[optB88-vdW//r2SCAN+rVV10] clean (110) surface of molybdenum, reaction [C2H5O]* + Mo(cht)(CO)3 → [C2H5O]Mo(cht)(CO)2* + CO (Mo(cht)(CO)3 = tricarbonyl(cycloheptatriene)molybdenum) at a full inhibitor layer of ethanol (bound by EtOH → C2H5O* + ½ H2; 5.9 per nm²), 1.54 nm² cell (remark: not checked against measurements; from a constrained structure, not a true saddle; the constraint may raise the top): E_TS − E(separated reactants) = 2.04 eV, activation barrier from the adsorbed state = 2.79 eV
[rev-vdW-DF2//r2SCAN+rVV10] clean (0001) surface of ruthenium, reaction Hf(OtBu)4 → Hf(OtBu)3* + OtBu* (Hf(OtBu)4 = tetrakis(tert-butoxo)hafnium) at a full inhibitor layer of acetylacetone (enol) (bound by Hacac → C5H7O2* + ½ H2; 2.5 per nm²), 1.57 nm² cell (remark: not checked against measurements; an unconfirmed saddle; the inhibitors move aside, over an unknown barrier): E_TS − E(separated reactants) = 1.66 eV, activation barrier from the adsorbed state = 2.65 eV, transition-state energy difference between the inhibited and uninhibited surfaces (inhibited − uninhibited, each at its best site) = 3.32 eV
[optB88-vdW//r2SCAN+rVV10] amorphous Si3N4 with 4.3 NH2 and 4.3 NH per nm², reaction [C4H7O2]* + Ru(tmm)(CO)3 → [C4H7O2]Ru(tmm)(CO)2* + CO (Ru(tmm)(CO)3 = tricarbonyl(trimethylenemethane)ruthenium) at a full inhibitor layer of butanoic acid (bound by nPrCOOH + NH2* → C4H7O2* + NH3; 4.3 per nm²), less one molecule per cell,, 1.16 nm² cell (remark: not checked against measurements; an unconfirmed saddle; its edge-sharing tetrahedra may be unusually reactive; one patch of a glass that a learned potential made; the slab has a lower form): E_TS − E(separated reactants) = 1.29 eV, activation barrier from the adsorbed state = 2.07 eV
[ωB97M-V//r2SCAN+rVV10] a-SiO2 (4.1 OH/nm²), reaction RuCpEt(CO)2 → Ru(C5H5)Et(CO)* + CO (RuCpEt(CO)2 = dicarbonyl(cyclopentadienyl)(ethyl)ruthenium) at a full inhibitor layer of (dimethylamino)trimethylsilane (bound by SiMe3(NMe2) + H* → SiC3H9* + C2H7N; 2.8 per nm²), 1.45 nm² cell (remark: not checked against measurements; from a constrained structure, not a true saddle; one patch of a glass that a learned potential made; the slab has a lower form): E_TS − E(separated reactants) = 3.64 eV, activation barrier from the adsorbed state = 4.35 eV, transition-state energy difference between the inhibited and uninhibited surfaces (inhibited − uninhibited, each at its best site) = 2.53 eV
[rev-vdW-DF2//r2SCAN+rVV10] clean (110) surface of tungsten, reaction MoO2Cl2 → MoOCl2* + O* at a full inhibitor layer of acetic acid (bound by AcOH → C2H3O2* + ½ H2; 7.4 per nm²), 1.48 nm² cell (remark: not checked against measurements; from a constrained structure, not a true saddle; the inhibitors move aside, over an unknown barrier; the top may be a constrained point on the way into the layer): E_TS − E(separated reactants) = 1.78 eV, transition-state energy difference between the inhibited and uninhibited surfaces (inhibited − uninhibited, each at its best site) = 6.15 eV
[PBE0-D3(BJ) on r2SCAN+rVV10 geometries] non-crystalline Al2O3, reaction Al-O + H2O → Al-OH + H-O of one molecule with one Al-O bond, at one 1.72 Å bond picked for a low transition state, with the attacked Al bonded to 4 O, and the leaving O to 3 Al at angles of 127° and 148° to the bond (remark: barely checked against measurements; a learned potential made the glass; other bonds change too; probably about 0.2 eV too low, to judge by coupled cluster on molecules; the search is unsure in glasses with a metal; the attacked bond doesn't fully break; includes a lasting rearrangement of the glass; a higher saddle may lie on the way): transition state energy E_TS (referenced to the free gas and pristine glass) = -0.38 eV
[rev-vdW-DF2//r2SCAN+rVV10] a-HfO2 (6.7 OH/nm²), reaction [C5H13O2Si]* + Ru(tmm)(CO)3 → [C5H13O2Si]Ru(tmm)(CO)2* + CO (Ru(tmm)(CO)3 = tricarbonyl(trimethylenemethane)ruthenium) at a full inhibitor layer of trimethoxy(propyl)silane (bound by Si(nPr)(OMe)3 + H* → SiC5H13O2* + CH4O; 2.5 per nm²), 1.19 nm² cell (remark: not checked against measurements; one patch of a glass that a learned potential made): E_TS − E(separated reactants) = 1.42 eV, activation barrier from the adsorbed state = 1.85 eV, energy of the adsorbed products relative to the separated reactants = 1.29 eV, ΔE_rxn (separated reactants → separated products) = 1.30 eV
[r2SCAN+rVV10] non-crystalline SiBCN with 8 atom % H (represented by Si28B24N54C8H10), reaction B-C + H2 → B-H + H-C of one molecule with one B-C bond, at one 1.72 Å bond picked for a low transition state, with the attacked B bonded to 1 N and 2 C, and the leaving C to 4 B at angles of 87°, 109° and 119° to the bond (remark: barely checked against measurements; the glass is a bond-switching model; other bonds change too; this glass's gap and easiest reactions may be those of defects; probably about 0.2 eV too low, to judge by coupled cluster on molecules): transition state energy E_TS (referenced to the free gas and pristine glass) = 0.45 eV, barrier to reaction from the molecule's energetically most favourable state beside the bond = 0.61 eV
[r2SCAN+rVV10] pristine TiN(100), reaction Ru(EtCp)2 → C14H17Ru* + H* (by C-H scission, on the surface's metal atoms; Ru(EtCp)2 = bis(ethylcyclopentadienyl)ruthenium) at a full inhibitor layer of dichlorodimethylsilane (bound by SiMe2Cl2 → SiC2H6Cl* + Cl*; 1.7 per nm²), less one molecule per cell,, 1.78 nm² cell (remark: not checked against measurements; from a constrained structure, not a true saddle; its electronic state is in doubt; other bonds change too): E_TS − E(separated reactants) = -0.25 eV, activation barrier from the adsorbed state = 1.14 eV, transition-state energy difference between the inhibited and uninhibited surfaces (inhibited − uninhibited, each at its best site) = -0.58 eV
[rev-vdW-DF2//r2SCAN+rVV10] clean (111) surface of copper, reaction HfCp(NMe2)3 → C11H22HfN3* + H* (by C-H scission; HfCp(NMe2)3 = (cyclopentadienyl)tris(dimethylamido)hafnium) at a full inhibitor layer of hexanethiol (bound by HexSH → C6H13S* + ½ H2; 6.1 per nm²), less one molecule per cell,, 1.48 nm² cell (remark: not checked against measurements; a lower path may exist; a surface atom is drawn up, over an unknown barrier; from a constrained structure, not a true saddle): E_TS − E(separated reactants) = 3.39 eV, activation barrier from the adsorbed state = 3.92 eV, transition-state energy difference between the inhibited and uninhibited surfaces (inhibited − uninhibited, each at its best site) = 3.74 eV
[PBE0-D3(BJ) on r2SCAN+rVV10 geometries] a-SiCN:H (39 at.% H, Si36N22C28H54), reaction Si-N + H2 → Si-H + H-N of one molecule with one Si-N bond, at one 1.73 Å bond picked as typical, with the attacked Si bonded to 2 N and 2 C, and the leaving N to 1 H and 2 Si at angles of 121° and 123° to the bond (remark: barely checked against measurements; the glass is a bond-switching model; probably about 0.2 eV too low, to judge by coupled cluster on molecules): transition state energy E_TS (referenced to the free gas and pristine glass) = 2.15 eV, barrier to reaction from the molecule's energetically most favourable state beside the bond = 2.23 eV